HSE06 predicts that the point defect Liᵢ in ZrSiO₄ (I4₁/amd, no. 141) (remark: a lower state may be missing; the host's gap may be too narrow; this method missed its lab check) has a transition level ε(0/1+) measured from the VBM of 5.77 eV and a transition level ε(0/1+) measured down from the CBM of 0.67 eV.
dielectric-dependent range-separated hybrid r2SCAN gives ruthenium atom replacing sulfur in a free-standing 2H-WS₂ monolayer (remark: such values missed their lab check) a transition level ε(0/1+) measured from the VBM of 0.59 eV, a transition level ε(0/1+) measured down from the CBM of 2.34 eV, an absolute (+1/0) transition level (vacuum level = 0) of -5.84 eV, a transition level ε(1-/0) measured from the VBM of 2.49 eV, a transition level ε(1-/0) measured down from the CBM of 0.44 eV and an absolute (0/-1) transition level (vacuum level = 0) of -3.94 eV.
HSE06 gives Ge on Si's site next to a vacancy of Si in β-Si3N4 (P63/m) (in its lowest form at each charge) (remark: not checked against measurements) a transition level ε(2-/1-) measured from the VBM of 1.64 eV, a pressure coefficient of ε(-1/-2) − EV of 1 meV/GPa and a d(EC − ET)/dp, -1/-2 level of 13 meV/GPa.
DD-RSH-CAM gives the point defect Pb(Zr) in t-ZrO₂ (remark: spin-orbit coupling matters here, and is left out) a transition level ε(2-/0) measured from the VBM of 3.63 eV and a transition level ε(2-/0) measured down from the CBM of 3.04 eV.
HSE06 gives Hg on Si's site in 4H-SiC (P63mc) (in its lowest form at each charge) (remark: not checked against measurements) a transition level ε(2-/1-) measured from the VBM of 1.63 eV, a pressure coefficient of ε(-1/-2) − EV of 5 meV/GPa and a d(EC − ET)/dp, -1/-2 level of -2 meV/GPa.
DD-RSH-CAM predicts that the point defect Ta(Hf) in baddeleyite-type HfO₂ (remark: spin-orbit coupling matters here, and is left out; less sure for a partly filled d or f shell; this method missed its lab check) has a transition level ε(0/1+) measured from the VBM of 5.21 eV, a transition level ε(0/1+) measured down from the CBM of 1.57 eV, a transition level ε(1-/0) measured from the VBM of 5.85 eV and a transition level ε(1-/0) measured down from the CBM of 0.93 eV.
HSE06 predicts that C on Li's site in ferroelectric LiTaO3 (R3c) (remark: the host's gap is unsure) has a transition level ε(1+/3+) measured from the VBM of 4.20 eV and a transition level ε(1+/3+) measured down from the CBM of 1.29 eV.
dielectric-dependent range-separated hybrid r2SCAN gives an adatom of O on free-standing monolayer WSe2 (2H) under 4% biaxial tension (remark: the same atoms are lower as another defect; a charge is only barely stable; such values missed their lab check) a transition level ε(0/1+) measured from the VBM of 0.01 eV, a transition level ε(0/1+) measured down from the CBM of 1.95 eV and an absolute (+1/0) transition level (vacuum level = 0) of -5.84 eV.
HSE06 predicts that an adatom of K on free-standing monolayer InSe (remark: depends on the cell's size; the carrier is lower when delocalised; such values missed their lab check) has a transition level ε(1-/0) measured from the VBM of 2.90 eV, a transition level ε(1-/0) measured down from the CBM of -0.63 eV and an absolute (0/-1) transition level (vacuum level = 0) of -3.54 eV.
HSE06 gives the point defect Ir(Si) in α-quartz SiO₂ (P3₂21, no. 154) (overall spin moment 2 μB when the defect charge is +1, 3 μB when it is 0, metastable arrangement when it is +1) a transition level ε(0/1+) measured from the VBM of 1.78 eV and a transition level ε(0/1+) measured down from the CBM of 6.04 eV.
PBEsol on r2SCAN geometries predicts that Ca interstitial in hydrogenated amorphous silicon carbonitride (a-SiCN:H, 39 at.% H) (most stable site in each amorphous cell, cell-averaged) (remark: not checked against measurements; the glass is a bond-switching model) has a transition level ε(0/2+) measured from the VBM of 1.43 eV.
HSE06 gives the point defect B(N) in Si₂CN₄ (Aea2, no. 41) (lattice site of multiplicity 8 and Wyckoff letter b, bonded to 1 C, bond lengths averaging 1.21 Å) (remark: the host's gap may be too narrow) a transition level ε(1+/2+) measured from the VBM of 1.37 eV, a transition level ε(1+/2+) measured down from the CBM of 4.44 eV, a transition level ε(0/1+) measured from the VBM of 3.06 eV, a transition level ε(0/1+) measured down from the CBM of 2.75 eV, a transition level ε(1-/0) measured from the VBM of 3.71 eV and a transition level ε(1-/0) measured down from the CBM of 2.11 eV.
PBEsol on r2SCAN geometries predicts that molybdenum interstitial in amorphous In₂O₃ (most stable site in each amorphous cell, cell-averaged) (remark: not checked against measurements; a learned potential made the glass; charge or spin leaves the guest in some cells; a charge between them is left out, as it didn't stay on the guest; inside a band) has a transition level ε(0/6+) measured from the VBM of 1.42 eV.
r2SCAN predicts that nitrogen substituting for oxygen in amorphous InGaZnO₄ with a low density of 4.75 g/cm³ (original O-site coordination: Ga, Zn and In at 1.83, 2.00 and 2.06 Å, respectively) (remark: a learned potential made the glass; not checked against measurements, and a related check on crystals missed; one site in one model) has a transition level ε(1-/1+) measured from the VBM of 0.81 eV.
dielectric-dependent range-separated hybrid r2SCAN gives an adatom of Au on free-standing monolayer 1T-HfS2 (remark: a shallow level, mostly set by the cell's size; depends on the cell's size; such values missed their lab check) a transition level ε(0/1+) measured from the VBM of 2.35 eV, a transition level ε(0/1+) measured down from the CBM of 0.70 eV and an absolute (+1/0) transition level (vacuum level = 0) of -5.14 eV.
r2SCAN+rVV10 with spin–orbit coupling gives an adatom of Ti on free-standing monolayer GaS (remark: the same atoms are lower as another defect; an unsure charge correction; such values missed their lab check) a transition level ε(2-/1-) measured from the VBM of 2.99 eV, a transition level ε(2-/1-) measured down from the CBM of -0.19 eV and an absolute (-1/-2) transition level (vacuum level = 0) of -3.50 eV.